At the ωB97M-V//ωB97X-D3(BJ) level, the gas-phase dissociation ScH(OiPr)2⁺ (rearranged) → ScH(OiPr)⁺ + OiPr (remark: not checked against measurements) shows a dissociation energy at 0 K of 3.72 eV.
According to harmonic transition-state theory on rev-vdW-DF2, the reaction Ni(cyclo[CCHCHCHCH])(CH2CHCH2)* → Ni(CH2CHCH2)* + cyclo[CCHCHCHCH]* on Ni/Si-terminated NiSi(010) (axes b < a < c) (remark: this method missed its lab check on barriers; an adsorbate's ring lies on the surface, and has nearly left its metal) has a log10 of the forward rate constant in s⁻¹ (200 °C) of 9.1, a log10 of the forward rate constant in s⁻¹ (300 °C) of 9.8 and a log10 of the forward rate constant in s⁻¹ (400 °C) of 10.2.
According to r2SCAN+rVV10, the band of the Al-N stretch of NH2 bonded to Al (mixed with the motion of the slab's own bonds; rock of NH2 bonded to Al; 4 modes per cell) at the reacting site before the step N-H* + Hf(NMe2)4 → N-Hf(NMe2)3* + HNMe2 on AlN(10-10), with one NH2 on each top Al and one H on each top N (0.9 nm² cell) has a harmonic wavenumber of the band's lowest mode of 710 cm-1, a harmonic wavenumber of the band's highest mode of 754 cm-1, a harmonic wavenumber (as seen by a field normal to the surface) of 753 cm-1 and a harmonic wavenumber (as seen by a field parallel to the surface) of 723 cm-1.
At the rev-vdW-DF2 with HSE06 band edges level, an interstitial nitrogen atom (N_i) in ordered Mg0.125Zn0.875Se (F-43m, No. 216) (ordered compound, μ_i set to the pure elements) (remark: a lower state may be missing; not checked against measurements) shows a formation energy with Fermi level in mid gap of 3.37 eV and a most stable charge with Fermi level in mid gap of 0.00 e.
At the HSE06-D3(BJ)//r2SCAN+rVV10 level, the etch step (*Ge)SiI3 → *GeI + SiI2(g) (SiI2 leaving) on (111) surface of germanium with every outermost atom terminated by a single hydrogen atom (1.25 nm² slab model) (remark: not checked against measurements) shows a reaction energy (to the adsorbed products, before desorption) of 1.12 eV.
According to transition-state theory with Eckart tunneling on ωB97M-V//ωB97X-D3(BJ), the protonolysis reaction Sn(CH3O)(CH3)3(g) + CH3OH(g) → Sn(CH3O)2(CH3)2(g) + CH4(g) (remark: this method missed its lab check on rates) has a log10 of the reaction probability per collision (100 °C, high-pressure limit) of -21.0, a log10 of the reaction probability per collision (200 °C, high-pressure limit) of -17.8, a log10 of the reaction probability per collision (300 °C, high-pressure limit) of -15.6 and a log10 of the reaction probability per collision (400 °C, high-pressure limit) of -14.1.
At the r²SCAN level, fluorine on the oxygen site (FO) in α-BeO (charge state -1) (remark: such values missed their lab check) shows an initial-state O 1s binding-energy shift from the perfect crystal (mean over 2 atoms 2.3 Å from the defect's centre) of -0.65 eV, an initial-state O 1s binding-energy shift from the perfect crystal (mean over 2 atoms 2.4 Å from the defect's centre) of -0.72 eV, an initial-state O 1s binding-energy shift from the perfect crystal (one atom 2.6 Å from the defect's centre) of -0.29 eV, an initial-state O 1s binding-energy shift from the perfect crystal (mean over 2 atoms 2.8 Å from the defect's centre) of -0.41 eV, an initial-state O 1s binding-energy shift from the perfect crystal (mean over 2 atoms 3.2 Å from the defect's centre) of -0.86 eV and an initial-state O 1s binding-energy shift from the perfect crystal (one atom 3.7 Å from the defect's centre) of -0.98 eV.
According to RPBE-D3//r2SCAN+rVV10, SiHMe3 adsorbed on Si0.5Ge0.5(100), with OH on each dimer's Si and H on its Ge, on alternate sides of the row (coverage 0.82 per nm², reacted: split into SiC3H10O (with OH from the surface, unbound) and H (on Si), 1 Si-H bond opened) (remark: not checked against measurements; one random arrangement of the alloy; other products may be lower) has a reactive adsorption energy from the gas (negative if exothermic) of -0.69 eV.
At the r2SCAN+rVV10 level, the reaction Ge-Se + HBr → Ge-Br + H-Se of one molecule with one Ge-Se bond in amorphous phase of GeSe2 (transition-state structure, one representative bond of initial length 2.65 Å between the attacked Ge (bound to 3 Se) and the departing Se (bound to 3 Ge, at 97° and 105° to the bond)) (remark: a learned potential made the glass; the attacked bond doesn't fully break) shows an imaginary wavenumber with the rest of the glass held still of 109 cm-1, a distance from the attacked Ge to the leaving Se of 2.97 Å, a distance from the attacked Ge to the molecule's Br of 2.91 Å, a distance from the molecule's Br to the transferred H of 1.46 Å and a distance from the leaving Se to the transferred H of 2.67 Å.
At the r²SCAN level, an In atom (bonded to 5 O; 3.99 Å from the defect) at interstitial H (charge +1; as a hydroxyl; nearest metals Zn at 2.5 Å, In at 2.6 Å, In at 2.7 Å, Zn at 2.9 Å and In at 3.1 Å) in amorphous In-Ga-Zn oxide (In:Ga:Zn = 2:1:2) (remark: such values missed their lab check, which had only other elements; a learned potential made the glass) shows a quadrupole coupling C_Q of ¹¹⁵In of -202 MHz and a field-gradient asymmetry η of 0.74.
At the r2SCAN on HSE06 geometries level, Cu on Sn's site in rutile SnO2 (P42/mnm) (charge 0, spin 3/2, about C2v symmetry, nucleus: Sn with 6 O at 2.05 to 2.09 Å, 3.15 Å from the atom with the most spin, mean of 2 alike) (remark: the ground state is unsure) shows a net spin on the atom (in its Voronoi cell) of -0.002 electrons.
At the binary-encounter-Bethe (BEB) theory on G0W0 levels//ωB97X-D3(BJ) level, gaseous CoH (name: cobalt monohydride) (remark: not checked against measurements) shows a total electron-impact ionization cross section at 50 eV of 4.52 Å², a total electron-impact ionization cross section at 70 eV of 4.87 Å², a total electron-impact ionization cross section at 100 eV of 5.00 Å², a total electron-impact ionization cross section at 200 eV of 4.54 Å², a total electron-impact ionization cross section at 500 eV of 3.10 Å² and a total electron-impact ionization cross section at 1000 eV of 2.02 Å².
According to RPBE//rev-vdW-DF2, CH3CH2I* → CH2CH2I* + H*, Ir(111), 2.5 Me-amd nm⁻² precoverage (1.61 nm² cell, Me-amd: N,N'-dimethylacetamidinate) has a reverse activation barrier from the separately adsorbed products of 0.84 eV and an energy of the transition state relative to the gas-phase reactant of 1.40 eV.
According to G0W0@ωB97X-D3(BJ)//ωB97X-D3(BJ), gaseous IrCp(NCMe) (name: (acetonitrile)(cyclopentadienyl)iridium) (remark: not checked against measurements) has a binding energy of occupied level 7 (counted from the highest, with levels of like energy grouped) of 12.1 eV, a binding energy of occupied level 8 (counted from the highest, with levels of like energy grouped) of 13.6 eV, a binding energy of occupied level 9 (counted from the highest, with levels of like energy grouped) of 14.3 eV, a binding energy of occupied level 10 (counted from the highest, with levels of like energy grouped) of 14.4 eV, a binding energy of occupied level 11 (counted from the highest, with levels of like energy grouped) of 14.7 eV and a binding energy of occupied level 12 (counted from the highest, with levels of like energy grouped) of 14.8 eV.
According to r²SCAN, a Zn atom (bonded to 5 O; to 4 O without the defect; 2.70 Å from the defect) at an O vacancy (charge +2; the missing O was bonded to 2 In and 2 Zn; nearest metals Zn at 2.2 Å, Zn at 2.7 Å, In at 2.8 Å, In at 3.0 Å and Zn at 3.1 Å) in non-crystalline In-Zn oxide of metal composition In:Zn = 1:2 (remark: not checked against measurements; a learned potential made the glass; without the cell's charged background, about 0.2 eV higher per unit of positive charge; with the core hole its sign may differ) has an initial-state Zn 1s binding-energy shift (relative to its element's mean in the defect-free film) of -0.10 eV and an initial-state Zn 1s binding-energy shift (relative to the same atom without the defect) of 0.13 eV.
At the PBEsol on r2SCAN geometries level, Rh migration by the interstitial mechanism in Ti5Si3 (P63/mcm) (remark: not checked against measurements; a structure wasn't relaxed in its final electronic state) shows a migration barrier (along [001]) of 0.60 eV, a migration barrier (in all three dimensions) of 2.71 eV and a solution energy at the highest saddle (against bulk Rh) of 0.92 eV.
At the harmonic transition-state theory on RPBE//rev-vdW-DF2 level, the reaction MoH2Cp2* → MoHCp2* + H* on Mo(110) precovered with 11.4 O per nm² (1.75 nm² cell) (remark: an adsorbate's ring lies on the surface, and has nearly left its metal; the layer has a lower arrangement that the search missed; the barrier may be far too high, as the path may not begin at the reactant's lowest pose; the layer rearranges into a higher form than its reference, and a lower one may exist; only an estimate, as no saddle converged; may be too fast, as any rise to the separated fragments isn't counted; the reactant is unbound in this method, so this means little) shows a log10 of the forward rate constant in s⁻¹ (200 °C) of 4.0, a log10 of the forward rate constant in s⁻¹ (300 °C) of 5.6 and a log10 of the forward rate constant in s⁻¹ (400 °C) of 6.8.
At the HISS level, an oxygen–vacancy defect pair (ON–VN) in wurtzite GaN (total spin moment of 1 μB in the +1 charge state and 0 μB in the 0 charge state) (remark: such values missed their lab check) shows a relaxation energy (charge +1, from the geometry of charge 0) of 0.87 eV, a Huang Rhys factor (charge +1, from the geometry of charge 0) of 30, an effective phonon energy (charge +1, along the +1/0 configuration coordinate) of 25 meV, a relaxation energy (charge 0, from the geometry of charge +1) of 0.84 eV, a Huang Rhys factor (charge 0, from the geometry of charge +1) of 27 and an effective phonon energy (charge 0, along the +1/0 configuration coordinate) of 27 meV.
At the r2SCAN+rVV10 level, one Ar atom on free-standing monolayer 1H-MoSe2 with one Se vacancy in the upper face (at the transition state for passing through) (remark: bonds of the sheet break open; new bonds form within the sheet) shows a deformation energy of the sheet of 5.95 eV, a net spin moment of 0.00 μB, a size of the largest atomic moment that opposes the main one (in its PAW sphere) of 0.83 μB and a size of the largest atomic moment (in its PAW sphere) of 0.83 μB.
According to r2SCAN+rVV10, aniline adsorbed on hydroxylated α-Al2O3(0001), with 5.1 terminal OH and 5.1 bridging OH per nm² (molecular adsorption, coverage 0.73 nm⁻²) (remark: at best metastable, as a reacted form is lower in r2SCAN+rVV10; a bond of the surface opens) has a net Bader charge on the adsorbate of 0.05 e and a vacuum level shift on adsorption of -1.28 eV.
According to rev-vdW-DF2, Sr/1H-NbS2 monolayer with one upper-face S monovacancy (one Sr atom, no substrate) (at the energy maximum along the penetration reaction coordinate) has a Bader charge of Sr of 1.41 e, a Hirshfeld moment of Sr of 0.00 μB, a net spin moment of 0.0 μB, a shortest Sr-S distance of 2.72 Å, a shortest Sr-Nb distance of 3.31 Å and a deformation energy of the sheet of 5.62 eV.
At the LAK on r2SCAN geometries level, an O atom (bonded to 1 Ga and 3 Zn; 3.26 Å from the defect) at an O vacancy (charge 0; the missing O was bonded to 2 Ga and 2 Zn; nearest metals Ga at 1.3 Å, Zn at 1.8 Å, Zn at 2.0 Å, Ga at 2.4 Å and Ga at 3.2 Å) in amorphous multicomponent oxide with In, Ga and Zn cations in a mole ratio of 1:2:1 (remark: such values missed their lab check; a learned potential made the glass; includes a lasting rearrangement of the glass) shows a quadrupole coupling C_Q of ¹⁷O of -2.98 MHz.
According to LC-ωPBE-D3(BJ)/SMD//B3LYP-D4, the aqueous cleavage of the Si-O bond of Si(CH2CH2CF3)(CH3)2-OSiH3 (a cluster model of a silylated oxide or low-k film) by acid hydrolysis with H3O⁺ (3 extra explicit H2O, [etchant] = 1 M, associative pathway) (remark: this method missed its lab check; probably too high, as the hydronium must stay beside the bond) has a Gibbs energy of the reactant complex relative to the separated reactants (25 °C) of 40.7 kJ/mol, a Gibbs energy of the first transition state relative to the separated reactants (Si-O forms and H transfer, 25 °C) of 101.1 kJ/mol, a Gibbs energy of the intermediate relative to the separated reactants (adduct, 25 °C) of 100.0 kJ/mol and a Gibbs energy of the product complex relative to the separated reactants (25 °C) of 54.0 kJ/mol.
At the PBEsol on HSE06 geometries level, iridium on the silicon site (IrSi) in low quartz (SiO2) (charge -1, spin 1, about C2 symmetry, nucleus: Ir with 4 O at 1.94 to 1.95 Å, part of the defect and with the most spin) shows a net spin on the atom (in its Voronoi cell) of 1.314 electrons.